Computed values

- thorium diantimonide (space group P4/nmm): r2SCAN, from the optical spectrum intraband plasma frequency 4.49 eV
- KNa2Li2Bi4 intermetallic (space group Cm): r2SCAN+rVV10, from the optical spectrum intraband plasma frequency 2.29 eV
- LiAl2 intermetallic (space group I4_1/amd): r2SCAN, from the optical spectrum intraband plasma frequency 6.43 eV
- platinum indium telluride PtInTe (space group F-43m), wavelength: 633, thickness: 10: PBEsol, from the optical spectrum intraband plasma frequency 4.80 eV
- Li2Cd3 intermetallic (space group P4/mbm): r2SCAN, from the optical spectrum intraband plasma frequency 6.02 eV
- Dy5ZrS8 (space group Immm), wavelength: 555, thickness: 200: PBEsol, from the optical spectrum intraband plasma frequency 3.80 eV
- Na2InPb (space group Pmmm), wavelength: 633, thickness: 10: PBEsol, from the optical spectrum intraband plasma frequency 7.31 eV
- yttrium silver silicide Y3Ag4Si4 (space group Immm): r2SCAN, from the optical spectrum intraband plasma frequency 2.95 eV
- HfGeS (space group P4/nmm), wavelength: 633, thickness: 10: r2SCAN, from the optical spectrum intraband plasma frequency 3.17 eV
- Pd2Al (space group Pnma): r2SCAN, from the optical spectrum intraband plasma frequency 5.00 eV
- KTl2 intermetallic (space group Fd-3m): r2SCAN, from the optical spectrum intraband plasma frequency 5.63 eV
- Sr2AgAu intermetallic (space group Amm2), wavelength: 633, thickness: 10: r2SCAN, from the optical spectrum intraband plasma frequency 4.26 eV
- NiGaAl intermetallic (space group F-43m): r2SCAN, from the optical spectrum intraband plasma frequency 8.31 eV
- MgCd intermetallic (space group Pmma): r2SCAN, from the optical spectrum intraband plasma frequency 6.85 eV
- Li2PtH2 (space group Immm), wavelength: 633, thickness: 10: r2SCAN, from the optical spectrum intraband plasma frequency 4.42 eV
- MgAg8Sb (space group P4/m): r2SCAN, from the optical spectrum intraband plasma frequency 5.83 eV
- LiCuAl2 intermetallic (space group Cmmm): r2SCAN, from the optical spectrum intraband plasma frequency 4.17 eV
- Y4SbTe3 (space group Pm-3m): r2SCAN, from the optical spectrum intraband plasma frequency 4.96 eV
- zirconium sulfide Zr2S3 (space group C2/m): r2SCAN, from the optical spectrum intraband plasma frequency 3.91 eV
- CaAu2 intermetallic (space group Imma): r2SCAN, from the optical spectrum intraband plasma frequency 5.34 eV
- Nb9Pd (space group R-3m), wavelength: 633, thickness: 10: r2SCAN, from the optical spectrum intraband plasma frequency 4.60 eV
- zinc carbide (space group P-6m2), wavelength: 633, thickness: 10: r2SCAN, from the optical spectrum intraband plasma frequency 5.06 eV
- fluorite-type lutetium dihydride: r2SCAN+rVV10, from the optical spectrum intraband plasma frequency 5.32 eV
- magnesium tantalum nitride MgTaN2 (space group I4_1/amd): r2SCAN, from the optical spectrum intraband plasma frequency 5.56 eV